Formula; Case; Functional; Remark; min E_seg vs. substitutional solute in bulk Ru (E_seg < 0: segregation favored) [eV]
tin impurity at the (10-11)[1-210] symmetric tilt boundary in hexagonal close-packed ruthenium; one solute per 0.66 nm² of boundary area; PBEsol; the same calculation in r2SCAN missed its lab check; -0.25
Mg at the coincidence interface of Ru(0001) with β-Si3N4(0001); 1.58 nm² of interface per solute atom, surface cell ratio 25:3, relative rotation 30°, residual Si3N4 strain 2.6% / 2.6%; r2SCAN; "not checked against measurements; an idealized interface, with no sites tried inside the Si3N4"; -2.02